First-principles data

VMo2PtS8 in P2/m, on the lattice of VMo2PtSe8 | r²SCAN+rVV10 | net spin moment 0.11 μB/atom
tetragonal CuGa2PS2 in I-4m2, No. 119 | AM05 | volume per atom 19.0 Å³/atom